DFT results

| compound | symmetry | case | functional | remark | surface formation energy [J m⁻²] |
|---|---|---|---|---|---|
| Zr3SnO8 | P-43m | (111) surface | r2SCAN+rVV10 | - | 1.50 |
| olivine-type LiMgAsO4 | - | (011) surface | r2SCAN+U | - | 0.99 |
| GdPt3Si | P4mm | (101) surface | r2SCAN+rVV10 | - | 1.93 |
| RuBe4 | Cmcm | (100) surface | r²SCAN | - | 2.50 |
| NdCoAl4 | Pmma | (012) surface, NSP calculation | r²SCAN | - | 1.46 |
| MgZnPtO4 | P4_122 | (103) surface | r²SCAN | may be polar | 1.87 |
| Fe2Co3Al | Cmmm | (110) surface | r²SCAN | - | 2.81 |
| Mn4FeGa5 | P4/mmm | (101) surface | r²SCAN | - | 1.48 |